Simulation summary

Task: estimate the HSE06 result for CdRbClBr₂ [P2₁/m] (+1.5% (001) biaxial strain).
Answer: computed energy gap 4.26 eV

Task: estimate the PET-OMAD-S (machine-learned potential) result for GaIn₃Sc₂N₆ [C2/m].
Answer: mean atomic volume 11.6 Å^3/atom

Q: What does r²SCAN give for ZrTiSi [P-62m]?
A: The formation enthalpy is -0.85 eV/atom.

Task: estimate the PBEsol result for GaAuSe₂ [P4₂/m] (ε_biax = +2% in the (110) plane, all other strains zero).
Answer: computed direct band gap 2.611 eV

Task: estimate the vdW-DF-cx result for LuHTeSe [Pm].
Answer: computed energy gap 0.59 eV

Task: estimate the PBEsol result for Zn₂HgMg₂S₅ [R3m].
Answer: mean atomic volume 21.7 Å^3/atom

Task: estimate the r2SCAN+D3(BJ) result for Ga₂Ti₆O [P3̄m1].
Answer: mean atomic volume 14.4 Å^3/atom

Task: estimate the PBEsol result for Cu₂AgZn₃ [P4/mmm] (remark: without LO-TO splitting).
Answer: highest phonon wavenumber at q = 0 (without LO–TO splitting) 215 1/cm